According to GGA-PBEsol, Ru₇Rh₂Ni [P3m1] has a density of states within about 0.4 eV of the Fermi energy of 1.029 states/eV per atom, a G_Hill of 171.2 GPa, a polycrystalline Young's modulus (Hill) of 435.9 GPa, a C11 of 577.2 GPa, a C12 of 198.2 GPa and a C13 of 178.8 GPa. According to HSE, a neutral nickel-site vacancy in NiCu₃ [I4/mmm] (periodic cell with 32 atoms) has a density of states within about 0.4 eV of the Fermi energy of 0.281 states/eV per atom. According to GGA-PBEsol, a zinc-on-magnesium substitution in Mg₂Ag₅Cu [Pbam] (1 in every 8 substituted) has a density of states within about 0.4 eV of the Fermi energy of 0.288 states/eV per atom. At the r2SCAN-L level, FePd₂SeS [Ima2] shows a density of states within about 0.4 eV of the Fermi energy of 0.559 states/eV per atom. According to N12, ScPt₄Al₃ [R3̄m] has a density of states within about 0.4 eV of the Fermi energy of 0.353 states/eV per atom. At the r²SCAN level, an indium-on-sodium substitution (site 1 of 2) in MgZn2-type Na₂Ba (1 in every 24 substituted) shows a density of states within about 0.4 eV of the Fermi energy of 0.776 states/eV per atom. At the GGA-PBEsol level, a neutral magnesium-site vacancy (14-fold site) in CaMg₈Al₄ [C2/m] (periodic cell with 26 atoms) shows a density of states within about 0.4 eV of the Fermi energy of 0.420 states/eV per atom. At the GGA-PBEsol level, a molybdenum-on-titanium substitution in HfW₂TiSi₄ [Pm] (1 in every 4 substituted) shows a density of states within about 0.4 eV of the Fermi energy of 0.465 states/eV per atom. According to MS0, YCu₂AlGa [Fmm2] has a density of states within about 0.4 eV of the Fermi energy of 0.449 states/eV per atom. According to rev-vdW-DF2, a mercury-on-silver substitution in Ag₃AsO₄ [P4̄3n] (1 in every 12 substituted) has a density of states within about 0.4 eV of the Fermi energy of 0.073 states/eV per atom. At the LDA level, a tin-on-germanium substitution in BaMg₂AgGe [I4mm] (1 in every 5 substituted) shows a density of states within about 0.4 eV of the Fermi energy of 0.452 states/eV per atom. According to HSE, a neutral iridium-on-silicon antisite (site 2 of 2) in SrCaIr₂Si₂ [P4mm] (periodic cell with 24 atoms) has a density of states within about 0.4 eV of the Fermi energy of 0.394 states/eV per atom. According to AM05, a gold-on-platinum substitution in Pt₂Si₃ [P6₃/mmc] (1 in every 16 substituted) has a density of states within about 0.4 eV of the Fermi energy of 0.294 states/eV per atom. According to LDA, Cu₂ZnAlSe₄ [I4̄2m] has a density of states within about 0.4 eV of the Fermi energy of 0.486 states/eV per atom. According to GGA-PBEsol, YTiCu3Pd3 [Pm] has a density of states within about 0.4 eV of the Fermi energy of 0.564 states/eV per atom. According to HSE, neutral interstitial nitrogen in BaAu₁₁Zn [P1̄] (periodic cell with 26 atoms) has a density of states within about 0.4 eV of the Fermi energy of 0.244 states/eV per atom.